Simulation summary

Ni₂ZnBr₆ in #162 | r2SCAN+rVV10 | D_calc: 5.107 g/cm³ | average nearest-neighbor distance ⟨d_NN⟩: 2.549 Å | lattice parameter along the a axis: 6.359 Å | unit cell dimension c: 6.148 Å | mean Zn-site bond distance (CN = 6): 2.597 Å
Ba3Zn2Pb2Ge2 in Cm | DFT (r2SCAN) | D_calc: 6.527 g/cm³ | average nearest-neighbor distance ⟨d_NN⟩: 2.867 Å | lattice parameter along the a axis: 12.94 Å | b: 4.606 Å | unit cell dimension c: 9.460 Å | cell angle beta (conventional cell): 95.76 degrees
Al₆RhRuW₄ in #164 | DFT (r2SCAN) | D_calc: 10.65 g/cm³ | average nearest-neighbor distance ⟨d_NN⟩: 2.533 Å | lattice parameter along the a axis: 5.073 Å | unit cell dimension c: 7.701 Å | mean Ru-site bond distance (CN = 6): 2.441 Å
Cs2Te5 in C2/m | hybrid DFT (HSE06) | D_calc: 4.889 g/cm³ | average nearest-neighbor distance ⟨d_NN⟩: 3.121 Å | lattice parameter along the a axis: 12.29 Å | b: 9.643 Å | unit cell dimension c: 5.806 Å | cell angle beta (conventional cell): 116.8 degrees
ordered Zr₀.₅Ti₀.₅NiSi in #115 | hybrid DFT (HSE06) | D_calc: 5.750 g/cm³ | average nearest-neighbor distance ⟨d_NN⟩: 2.434 Å | lattice parameter along the a axis: 3.997 Å | unit cell dimension c: 5.652 Å | mean Ni-site bond distance (CN = 8): 2.448 Å
NbTaAgSb₃ in #24 | DFT (r2SCAN) | D_calc: 9.880 g/cm³ | average nearest-neighbor distance ⟨d_NN⟩: 2.850 Å | lattice parameter along the a axis: 5.469 Å | b: 5.469 Å | unit cell dimension c: 16.79 Å | mean Ag-site bond distance (CN = 8): 2.843 Å
Ga₄N₂PSb in #160 | r2SCAN+rVV10 | D_calc: 5.556 g/cm³ | average nearest-neighbor distance ⟨d_NN⟩: 2.137 Å | lattice parameter along the a axis: 3.283 Å | unit cell dimension c: 44.16 Å | average distance from the Ga site to its first coordination shell: 2.064 Å
Mo4ZrN4 in I4/m | DFT (r2SCAN) | D_calc: 8.805 g/cm³ | average nearest-neighbor distance ⟨d_NN⟩: 2.162 Å | lattice parameter along the a axis: 6.847 Å | unit cell dimension c: 4.273 Å | mean Zr-site bond distance (CN = 4): 2.246 Å